DFT results

Task: estimate the r²SCAN result for orthorhombic SrSO2 (Aea2, #41) (remark: doubtful).
Answer: electron effective mass 5.67 m_e

Q: What does PBEsol give for a gold-for-nickel substitution (AuNi) in tetragonal FePt2Ni (P4/mmm, #123) (substituted fraction x = 1/8)?
A: The lattice constant a is 3.829 Å, the lattice constant c is 3.660 Å, the mean distance from the doped site to its 12 nearest neighbours is 2.729 Å and the change in volume per atom is 1.688 %.

Task: estimate the PBEsol result for a neutral bismuth vacancy (VBi) in monoclinic Ti4CoBi2 (C2/c, #15) (relative to the pure elements, supercell of 28 atoms) (remark: doubtful: it relaxed to a cell whose proportions differ from the given one's by over 8%).
Answer: formation energy 3.12 eV

Q: What does SevenNet-0 (machine-learned potential) give for orthorhombic Mg4SiGeO8 (Pmc2_1, #26)?
A: The volume is 11.0 Å³/atom.

Task: estimate the PBEsol result for the tetragonal CaMnRuGe2 (100) surface (I-4m2, #119) (6.0 Å thick film).
Answer: surface energy 1.67 J/m2

Q: What does HISS give for the (10-10) surface of LuAgSn (P63mc) (8.0 Å film)?
A: The work function is 4.47 eV.

Q: What does HISS give for the orthorhombic LaPdZn2Si (010) surface (Imm2, #44) (8.6 Å thick film) (remark: doubtful: it includes the strain energy of another functional's geometry)?
A: The surface energy is 1.15 J/m2.

Q: What does r²SCAN give for Ta3Ru2Al (P4/mmm)?
A: The density of states within about 0.4 eV of the Fermi level is 0.642 states/eV per atom.